DFT-HSE06 predicts that an O-on-N antisite defect in sinoite (Si2N2O) (net spin 0 μB at charge +1 and 1 μB at charge 0) (remark: one charge is never the lowest (negative U); from an extrapolated curve; such values missed their lab check) has an E(q = 0, Req of q = +1) − E(q = 0, Req of q = 0) of 3.31 eV.

HISS gives As on N's site next to B on Ga's site in wurtzite GaN in P63mc (net spin 0 μB at charge +2 and 1 μB at charge +1) (remark: such values missed their lab check) an E(q = +2, Req of q = +1) − E(q = +2, Req of q = +2) of 0.99 eV and an E(q = +1, Req of q = +2) − E(q = +1, Req of q = +1) of 2.23 eV.

DD-r2SCAN gives Zn on the Si site in 3C-SiC in F-43m (net spin 3 μB at charge +1 and 2 μB at charge 0) (remark: such values missed their lab check) an E(q = +1, Req of q = 0) − E(q = +1, Req of q = +1) of 0.31 eV, a Huang–Rhys factor in charge state +1, starting from the geometry of charge state 0 of 6.0, an effective phonon frequency ħΩ for charge state +1 in the +1/0 configuration coordinate diagram of 43 meV, an E(q = 0, Req of q = +1) − E(q = 0, Req of q = 0) of 0.35 eV, a Huang–Rhys factor in charge state 0, starting from the geometry of charge state +1 of 6.4 and an effective phonon frequency ħΩ for charge state 0 in the +1/0 configuration coordinate diagram of 47 meV.

DD-r2SCAN gives Al on the Y site in cubic Y2O3 in Ia-3 (on the Y site with 6 O neighbours at a mean 2.28 Å, net spin 2 μB at charge +2 and 1 μB at charge +1) (remark: such values missed their lab check) an E(q = +2, Req of q = +1) − E(q = +2, Req of q = +2) of 1.26 eV, a Huang–Rhys factor in charge state +2, starting from the geometry of charge state +1 of 33, an effective phonon frequency ħΩ for charge state +2 in the +2/+1 configuration coordinate diagram of 34 meV, an E(q = +1, Req of q = +2) − E(q = +1, Req of q = +1) of 1.37 eV, a Huang–Rhys factor in charge state +1, starting from the geometry of charge state +2 of 33 and an effective phonon frequency ħΩ for charge state +1 in the +2/+1 configuration coordinate diagram of 36 meV.

DFT-HSE06 gives a complex of a Ga monovacancy and S on the O site in beta-Ga2O3 (on the Ga site with 4 O neighbours at a mean 1.84 Å and the O site with 3 Ga neighbours at a mean 1.91 Å, net spin 0 μB at charge -1 and 1 μB at charge -2, in a metastable form at charge -1) (remark: the same atoms are lower as another defect; a lower electronic state was found; one charge is never the lowest (negative U); such values missed their lab check) an E(q = -1, Req of q = -2) − E(q = -1, Req of q = -1) of 2.18 eV.

HISS gives a complex of a substitutional Ga atom and a substitutional Al atom in Ge (net spin 1 μB at charge -1 and 0 μB at charge -2) (remark: the pair isn't bound at some charges; from an extrapolated curve; such values missed their lab check) an E(q = -1, Req of q = -2) − E(q = -1, Req of q = -1) of 0.17 eV and a Huang–Rhys factor in charge state -1, starting from the geometry of charge state -2 of 9.8.

DFT-r2SCAN predicts that Sb on Hf's site in HfSiO4 in I41/amd (net spin 1 μB at charge 0 and 0 μB at charge -1) (remark: one charge is never the lowest (negative U); such values missed their lab check) has an E(q = 0, Req of q = -1) − E(q = 0, Req of q = 0) of 1.04 eV, a Huang–Rhys factor in charge state 0, starting from the geometry of charge state -1 of 18, an effective phonon frequency ħΩ for charge state 0 in the 0/-1 configuration coordinate diagram of 49 meV, an E(q = -1, Req of q = 0) − E(q = -1, Req of q = -1) of 1.14 eV, a Huang–Rhys factor in charge state -1, starting from the geometry of charge state 0 of 20 and an effective phonon frequency ħΩ for charge state -1 in the 0/-1 configuration coordinate diagram of 49 meV.

HISS predicts that Pd on the Mg site in MgO (net spin 2 μB at charge 0 and 1 μB at charge -1) (remark: such values missed their lab check) has an E(q = 0, Req of q = -1) − E(q = 0, Req of q = 0) of 1.43 eV, a Huang–Rhys factor in charge state 0, starting from the geometry of charge state -1 of 21, an effective phonon frequency ħΩ for charge state 0 in the 0/-1 configuration coordinate diagram of 62 meV, an E(q = -1, Req of q = 0) − E(q = -1, Req of q = -1) of 1.48 eV, a Huang–Rhys factor in charge state -1, starting from the geometry of charge state 0 of 22 and an effective phonon frequency ħΩ for charge state -1 in the 0/-1 configuration coordinate diagram of 62 meV.

DD-r2SCAN predicts that Cd on the Sn site in rutile SnO2 (net spin 3 μB at charge +1 and 2 μB at charge 0, in a metastable form at charge 0) (remark: such values missed their lab check) has an E(q = +1, Req of q = 0) − E(q = +1, Req of q = +1) of 0.63 eV, a Huang–Rhys factor in charge state +1, starting from the geometry of charge state 0 of 12, an effective phonon frequency ħΩ for charge state +1 in the +1/0 configuration coordinate diagram of 43 meV, an E(q = 0, Req of q = +1) − E(q = 0, Req of q = 0) of 0.69 eV, a Huang–Rhys factor in charge state 0, starting from the geometry of charge state +1 of 12 and an effective phonon frequency ħΩ for charge state 0 in the +1/0 configuration coordinate diagram of 47 meV.

r2SCAN with HSE06 band edges predicts that interstitial Mo in Ga7AlAs8 in F-43m (an ordered alloy) (remark: a lower state may be missing; unreliable, as a larger cell changes the relaxation energy greatly) has a relaxation energy E_rel (hole capture, initial charge 0) of 0.14 eV and a mean phonon energy of the q → q + 1 hole-capture transition with q = 0 of 22 meV.

DFT-HSE06 predicts that C on the Si site in beta-Si3N4 (net spin 1 μB at charge -1 and 0 μB at charge -2) (remark: one charge is never the lowest (negative U); such values missed their lab check) has an E(q = -1, Req of q = -2) − E(q = -1, Req of q = -1) of 1.96 eV, a Huang–Rhys factor in charge state -1, starting from the geometry of charge state -2 of 35, an effective phonon frequency ħΩ for charge state -1 in the -1/-2 configuration coordinate diagram of 52 meV, an E(q = -2, Req of q = -1) − E(q = -2, Req of q = -2) of 1.60 eV, a Huang–Rhys factor in charge state -2, starting from the geometry of charge state -1 of 20 and an effective phonon frequency ħΩ for charge state -2 in the -1/-2 configuration coordinate diagram of 77 meV.

DD-r2SCAN gives interstitial Ag in α-Al2O3 in R-3c (net spin 2 μB at charge +3 and 1 μB at charge +2) (remark: the same atoms are lower as another defect; such values missed their lab check) an E(q = +3, Req of q = +2) − E(q = +3, Req of q = +3) of 1.23 eV, a Huang–Rhys factor in charge state +3, starting from the geometry of charge state +2 of 17, an effective phonon frequency ħΩ for charge state +3 in the +3/+2 configuration coordinate diagram of 62 meV, an E(q = +2, Req of q = +3) − E(q = +2, Req of q = +2) of 1.34 eV, a Huang–Rhys factor in charge state +2, starting from the geometry of charge state +3 of 18 and an effective phonon frequency ħΩ for charge state +2 in the +3/+2 configuration coordinate diagram of 64 meV.

DD-r2SCAN predicts that a Zr monovacancy in ZrSiO4 in I41/amd (net spin 1 μB at charge +1 and 0 μB at charge 0) (remark: such values missed their lab check) has an E(q = +1, Req of q = 0) − E(q = +1, Req of q = +1) of 1.48 eV, a Huang–Rhys factor in charge state +1, starting from the geometry of charge state 0 of 30, an effective phonon frequency ħΩ for charge state +1 in the +1/0 configuration coordinate diagram of 44 meV, an E(q = 0, Req of q = +1) − E(q = 0, Req of q = 0) of 1.63 eV, a Huang–Rhys factor in charge state 0, starting from the geometry of charge state +1 of 28 and an effective phonon frequency ħΩ for charge state 0 in the +1/0 configuration coordinate diagram of 53 meV.

DFT-HSE06 gives P on the O site in ZnO (net spin 1 μB at charge 0 and 0 μB at charge -1) (remark: such values missed their lab check) an E(q = 0, Req of q = -1) − E(q = 0, Req of q = 0) of 0.62 eV, a Huang–Rhys factor in charge state 0, starting from the geometry of charge state -1 of 21, an effective phonon frequency ħΩ for charge state 0 in the 0/-1 configuration coordinate diagram of 23 meV, an E(q = -1, Req of q = 0) − E(q = -1, Req of q = -1) of 0.64 eV, a Huang–Rhys factor in charge state -1, starting from the geometry of charge state 0 of 21 and an effective phonon frequency ħΩ for charge state -1 in the 0/-1 configuration coordinate diagram of 24 meV.

DFT-HSE06 gives a complex of a H interstitial defect and the C self-interstitial in C in Fd-3m (net spin 0 μB at charge +1 and 1 μB at charge 0) (remark: such values missed their lab check) an E(q = +1, Req of q = 0) − E(q = +1, Req of q = +1) of 0.11 eV, a Huang–Rhys factor in charge state +1, starting from the geometry of charge state 0 of 1.2, an effective phonon frequency ħΩ for charge state +1 in the +1/0 configuration coordinate diagram of 88 meV, an E(q = 0, Req of q = +1) − E(q = 0, Req of q = 0) of 0.11 eV, a Huang–Rhys factor in charge state 0, starting from the geometry of charge state +1 of 1.2 and an effective phonon frequency ħΩ for charge state 0 in the +1/0 configuration coordinate diagram of 91 meV.

DD-r2SCAN gives B on Al's site next to a vacancy of N in wurtzite AlN in P63mc (net spin 1 μB at charge 0 and 0 μB at charge -1) (remark: a lower electronic state was found; such values missed their lab check) an E(q = 0, Req of q = -1) − E(q = 0, Req of q = 0) of 1.81 eV and an E(q = -1, Req of q = 0) − E(q = -1, Req of q = -1) of 1.50 eV.

HISS predicts that a vacancy of O next to interstitial H in alpha-quartz SiO2 in P3221 (net spin 0 μB at charge +1 and 1 μB at charge 0) (remark: one charge is never the lowest (negative U); such values missed their lab check) has an E(q = +1, Req of q = 0) − E(q = +1, Req of q = +1) of 3.11 eV.

DD-r2SCAN gives N on O's site in hexagonal La2O3 in P-3m1 (net spin 1 μB at charge 0 and 0 μB at charge -1) (remark: such values missed their lab check) an E(q = 0, Req of q = -1) − E(q = 0, Req of q = 0) of 0.88 eV, a Huang–Rhys factor in charge state 0, starting from the geometry of charge state -1 of 28, an effective phonon frequency ħΩ for charge state 0 in the 0/-1 configuration coordinate diagram of 25 meV, an E(q = -1, Req of q = 0) − E(q = -1, Req of q = -1) of 0.90 eV, a Huang–Rhys factor in charge state -1, starting from the geometry of charge state 0 of 28 and an effective phonon frequency ħΩ for charge state -1 in the 0/-1 configuration coordinate diagram of 25 meV.

DFT-r2SCAN gives a complex of an O monovacancy and Ca on the Hf site in monoclinic HfO2 in P21/c (on the O site with 3 Hf neighbours at a mean 2.08 Å, net spin 1 μB at charge -1 and 0 μB at charge -2, in a metastable form at charge -2) (remark: such values missed their lab check) an E(q = -1, Req of q = -2) − E(q = -1, Req of q = -1) of 0.87 eV, a Huang–Rhys factor in charge state -1, starting from the geometry of charge state -2 of 25, an effective phonon frequency ħΩ for charge state -1 in the -1/-2 configuration coordinate diagram of 28 meV, an E(q = -2, Req of q = -1) − E(q = -2, Req of q = -2) of 0.78 eV, a Huang–Rhys factor in charge state -2, starting from the geometry of charge state -1 of 23 and an effective phonon frequency ħΩ for charge state -2 in the -1/-2 configuration coordinate diagram of 26 meV.

DFT-HSE06 gives Se on As's site next to a vacancy of As in zinc-blende GaAs in F-43m (net spin 0 μB at charge 0 and 1 μB at charge -1) (remark: one charge is never the lowest (negative U); the same atoms are lower as another defect; it has rearranged away from the named sites; such values missed their lab check) an E(q = 0, Req of q = -1) − E(q = 0, Req of q = 0) of 0.58 eV and an E(q = -1, Req of q = 0) − E(q = -1, Req of q = -1) of 0.72 eV.

DFT-r2SCAN gives a complex of a substitutional N atom and a substitutional Al atom in Si (net spin 0 μB at charge 0 and 1 μB at charge -1) (remark: such values missed their lab check) an E(q = 0, Req of q = -1) − E(q = 0, Req of q = 0) of 0.61 eV, a Huang–Rhys factor in charge state 0, starting from the geometry of charge state -1 of 15, an effective phonon frequency ħΩ for charge state 0 in the 0/-1 configuration coordinate diagram of 41 meV, an E(q = -1, Req of q = 0) − E(q = -1, Req of q = -1) of 0.15 eV, a Huang–Rhys factor in charge state -1, starting from the geometry of charge state 0 of 7.7 and an effective phonon frequency ħΩ for charge state -1 in the 0/-1 configuration coordinate diagram of 19 meV.

DD-r2SCAN gives B on the Ge site in α-quartz GeO2 (net spin 2 μB at charge +1 and 1 μB at charge 0, in a metastable form at charge +1) (remark: the same atoms are lower as another defect; such values missed their lab check) an E(q = +1, Req of q = 0) − E(q = +1, Req of q = +1) of 1.34 eV, a Huang–Rhys factor in charge state +1, starting from the geometry of charge state 0 of 38, an effective phonon frequency ħΩ for charge state +1 in the +1/0 configuration coordinate diagram of 31 meV, an E(q = 0, Req of q = +1) − E(q = 0, Req of q = 0) of 1.75 eV, a Huang–Rhys factor in charge state 0, starting from the geometry of charge state +1 of 38 and an effective phonon frequency ħΩ for charge state 0 in the +1/0 configuration coordinate diagram of 42 meV.

DFT-HSE06 gives Mn on In's site in bixbyite In2O3 in Ia-3 (on the In site with 6 O neighbours at a mean 2.18 Å, net spin 3 μB at charge +1 and 4 μB at charge 0, in a metastable form at charge 0) (remark: such values missed their lab check) an E(q = +1, Req of q = 0) − E(q = +1, Req of q = +1) of 1.22 eV, a Huang–Rhys factor in charge state +1, starting from the geometry of charge state 0 of 27, an effective phonon frequency ħΩ for charge state +1 in the +1/0 configuration coordinate diagram of 41 meV, an E(q = 0, Req of q = +1) − E(q = 0, Req of q = 0) of 1.34 eV, a Huang–Rhys factor in charge state 0, starting from the geometry of charge state +1 of 36 and an effective phonon frequency ħΩ for charge state 0 in the +1/0 configuration coordinate diagram of 34 meV.

DD-RSH-CAM predicts that Au on the Ge site in zinc blende GeSi in F-43m (remark: unreliable, as a larger cell changes the relaxation energy greatly) has a lattice reorganization energy λ (e⁻ capture, initial q = 0) of 0.18 eV.

DFT-r2SCAN gives a complex of a H interstitial defect and an O monovacancy in HfZrO4 in Pc (on the O site with 2 Hf + 2 Zr neighbours at a mean 2.19 Å, net spin 0 μB at charge -1 and 1 μB at charge -2, in a metastable form at charge -2) (remark: one charge would lose its carrier to a band; such values missed their lab check) an E(q = -1, Req of q = -2) − E(q = -1, Req of q = -1) of 0.72 eV, a Huang–Rhys factor in charge state -1, starting from the geometry of charge state -2 of 20, an effective phonon frequency ħΩ for charge state -1 in the -1/-2 configuration coordinate diagram of 27 meV and an effective phonon frequency ħΩ for charge state -2 in the -1/-2 configuration coordinate diagram of 22 meV.

DFT-HSE06 gives Ag on the Zr site in monoclinic ZrO2 in P21/c (net spin 0 μB at charge +1 and 1 μB at charge 0) (remark: the same atoms are lower as another defect; the spin is unsure; one charge is never the lowest (negative U); such values missed their lab check) an E(q = 0, Req of q = +1) − E(q = 0, Req of q = 0) of 1.30 eV.

DFT-HSE06 predicts that a Ti monovacancy in antiferrodistortive SrTiO3 (net spin 1 μB at charge -1 and 0 μB at charge -2, in a metastable form at charge -1) (remark: one charge is never the lowest (negative U); depends on the cell's size; may include a distortion of the host itself; from an extrapolated curve; such values missed their lab check) has an E(q = -1, Req of q = -2) − E(q = -1, Req of q = -1) of 1.38 eV and a Huang–Rhys factor in charge state -1, starting from the geometry of charge state -2 of 39.

DD-r2SCAN predicts that Al on the B site in h-BN in P63/mmc (net spin 0 μB at charge 0 and 1 μB at charge -1) (remark: one charge is never the lowest (negative U); from an extrapolated curve; such values missed their lab check) has an E(q = -1, Req of q = 0) − E(q = -1, Req of q = -1) of 1.38 eV.

DFT-HSE06 predicts that an Al monovacancy in rhombohedral LaAlO3 (net spin 0 μB at charge -1 and 1 μB at charge -2) (remark: one charge is never the lowest (negative U); from an extrapolated curve; such values missed their lab check) has an E(q = -1, Req of q = -2) − E(q = -1, Req of q = -1) of 2.03 eV and an E(q = -2, Req of q = -1) − E(q = -2, Req of q = -2) of 4.96 eV.

DFT-HSE06 predicts that Ba on Ga's site in zinc-blende GaSb in F-43m (remark: an unsure finite-size correction; not converged with the cell's size; a charge may not be stable; unreliable, as a larger cell changes the relaxation energy greatly; not checked against measurements) has a lattice reorganization energy λ (e⁻ capture, initial q = 0) of 0.34 eV and a mean phonon energy ħω for electron capture at q = 0 of 13 meV.

DFT-r2SCAN gives a complex of the O self-interstitial and Al on the Zn site in InGaZnO4 in P2/m (with its cations ordered, net spin 0 μB at charge +1 and 1 μB at charge 0, in a metastable form at charge +1) (remark: a lower electronic state was found; one charge is never the lowest (negative U); such values missed their lab check) an E(q = +1, Req of q = 0) − E(q = +1, Req of q = +1) of 1.59 eV.

DFT-HSE06 predicts that a H interstitial defect in rutile (TiO2) (net spin 0 μB at charge +1 and 1 μB at charge 0) (remark: depends on the cell's size; from an extrapolated curve; such values missed their lab check) has an E(q = 0, Req of q = +1) − E(q = 0, Req of q = 0) of 0.86 eV and a Huang–Rhys factor in charge state 0, starting from the geometry of charge state +1 of 25.